First-principles data

Pb1 S4 Zn3 [P-43m]
functional: MGGAC
electron band mass: 0.43 mₑ

S1 Se4 Sr6 Te1 [C2/m]
functional: AM05
remark: doubtful
electron band mass: 0.39 mₑ

ordered KMgP0.5Sb0.5 [P4mm]
functional: DFT-PBEsol
electron band mass: 0.20 mₑ

Cd5 Mg1 S1 Te5 [P3m1]
functional: DFT-PBEsol
electron band mass: 0.09 mₑ

ordered PbCdS1.5Se0.5 [R-3m]
functional: DFT-PBEsol
electron band mass: 0.20 mₑ

ordered Ca0.5Sr0.5Se0.5Te0.5 [R3m]
functional: PBEsol+D3
electron band mass: 0.35 mₑ

Ag2 Al1 B1 Se4 [I-4]
functional: DFT (r2SCAN)
electron band mass: 0.16 mₑ

Br4 Pb1 Sr1 [P4/mmm]
functional: DFT-PBEsol
electron band mass: 0.35 mₑ

F6 In2 Ti1 [C2/m]
functional: WC
electron band mass: 1.44 mₑ

ordered Cs0.5Rb0.5NaZr0.5Ti0.5O3 [Amm2]
functional: HLE16
remark: doubtful
electron band mass: 4.78 mₑ

Ag4 O3 S3 [P1]
functional: hybrid DFT (HSE06)
electron band mass: 0.82 mₑ

Br5 K2 S1 Ta1 [I4mm]
functional: DFT (r2SCAN)
remark: doubtful
electron band mass: 1.19 mₑ

Hg1 S1 Se1 Te1 [C2/m]
functional: HLE16
electron band mass: 0.49 mₑ

Ca1 Mo1 O6 Pb2 [C2/m]
functional: DFT-PBEsol
electron band mass: 0.78 mₑ

β-BaHfP2O8
functional: DFT-PBEsol
electron band mass: 0.69 mₑ

Br1 Cl1 Hf1 S2 [P1]
functional: rVV10
remark: doubtful
electron band mass: 2.80 mₑ

BiSbOSe2 [Cmc21]
functional: DFT (r2SCAN)
electron band mass: 0.37 mₑ

Mn1 O3 Pt1 [R-3]
functional: DFT (r2SCAN)
remark: doubtful
electron band mass: 2.05 mₑ

GaPbIO6 [P312]
functional: DFT (LDA)
electron band mass: 0.47 mₑ

Br1 Cd2 Cl1 F4 Rb2 [I4mm]
functional: MS-PBEl
electron band mass: 0.47 mₑ

ordered Mg0.25Cd0.75Te0.25S0.75 [Cm]
functional: DFT-PBEsol
electron band mass: 0.14 mₑ

Cl1 H1 Na2 O1 [P2_1/m]
functional: r²SCAN+D3(BJ)
electron band mass: 0.44 mₑ

ScNbO4 (scandium niobate) [I4_1/a]
functional: DFT (r2SCAN)
electron band mass: 1.84 mₑ

MgZrIrTl [F-43m]
functional: DFT-PBEsol
electron band mass: 1.07 mₑ

As2 Cd2 Cu1 O8 [P-1]
functional: DFT-PBEsol
remark: doubtful
electron band mass: 3.36 mₑ

SrZnSbH [P3m1]
functional: DFT (r2SCAN)
electron band mass: 0.25 mₑ

Au1 Br1 Rb2 [R-3m]
functional: DFT (LDA)
electron band mass: 0.38 mₑ

Sc2TaNbO8 [P2]
functional: DFT-PBEsol
electron band mass: 2.00 mₑ

Ba3La3YO9 [R3]
functional: DFT (r2SCAN)
electron band mass: 0.59 mₑ

Ba1 Mg1 Se2 [P6_3/mmc]
functional: DFT (r2SCAN)
remark: doubtful: two programs disagree under PBEsol
electron band mass: 0.65 mₑ

Hf1 K2 O6 W1 [Fm-3m]
functional: LAK
remark: doubtful
electron band mass: 0.53 mₑ

ZnTl2Se4 [I-42m]
functional: MGGAC
electron band mass: 0.13 mₑ